{"formula": "bare cubic TaN(100), distorted", "case": "surface Ta atom (bonded to 5 N, and to N of the adsorbate; 0.5 Å below the adsorbate-free surface's top heavy atom) beside intact adsorbed N2, coverage 0.65 per nm²", "xc": "r²SCAN+rVV10", "remark": "the thin slab distorts; the surface is metastable, as it has a lower form", "smallest bond length d(Ta–N) [angstrom]": 2.25, "maximum Ta–N bond length [angstrom]": 2.33, "bond length between surface Ta and adsorbate N [angstrom]": 2.01}